[HSE06] Br₃Cl₃CsPdRb [C2, monoclinic] (remark: doubtful: it includes the strain energy of another functional's geometry): ΔH_mix relative to CsRbPdCl₆ (F4̄3m) and CsRbPdBr₆ (F4̄3m) = 3.044 meV/atom
[PBEsol] Br₅ClCsPdRb [Imm2, orthorhombic]: ΔH_mix relative to CsRbPdCl₆ (F4̄3m) and CsRbPdBr₆ (F4̄3m) = 1.946 meV/atom